Computed values

## GdBi17Te17Se18S(10-1) surface [#8]
r²SCAN+rVV10 results
surface energy per unit area: 0.3 J m-2

## calcium-ferrite-type CaGa2O4 [#62]
r²SCAN results
ΔE_f: -2.5 eV per atom

## CaB3N4H [#14]
HSE results
theoretical E_g (direct): 4.59 eV

## GaZr2SbTe2 [#115]
r²SCAN results
compression modulus: 90 GPa

## BiPdO2 [#11]
r²SCAN results
mean atomic volume: 16 Å3/atom

## CoNi3Si4 [R3]
r²SCAN results
magnetic moment per atom: 0.0 Bohr magnetons per atom

## Ir10Au22Be15(001) surface [#10]
RPBE results
remark: on (001), next to Au
DFT-RPBE H2O dissociation barrier starting from the gas-phase molecule: 2.16 eV
RPBE transition-state energy for H2O dissociation: 2.16 eV
DFT-RPBE energy of side-by-side H2O dissociation products: 1.93 eV

## Ta4Rh9Pt7 [#123]
GGA-PBEsol results
G-modulus: 140 GPa
Young modulus: 362 GPa

## W12Te2Se11S11 [#157]
r²SCAN+D4 results
ΔE_f: -0.7 eV per atom

## MgBe3Te4 [Pmn21]
r²SCAN results
compression modulus: 52 GPa

## SrCa2SiO5 [#116]
r²SCAN results
mean atomic volume: 14 Å3/atom

## Ti5Si2Te2 [Cmce]
r²SCAN results
magnetic moment per atom: 0.0 Bohr magnetons per atom

## Ti2Mo6Al [#164]
r²SCAN results
G-modulus: 60 GPa
Young modulus: 164 GPa

## Ni3Al2Ge [P-3m1]
r²SCAN results
magnetic moment per atom: 0.0 Bohr magnetons per atom

## BaCrO4 [Pnma]
r²SCAN+U results
ΔE_f: -2.5 eV per atom
experimental value: formation enthalpy -1428 kJ/mol (298 K)

## LiBaAl3N4 [P42/m]
r²SCAN results
magnetic moment per atom: 0.0 Bohr magnetons per atom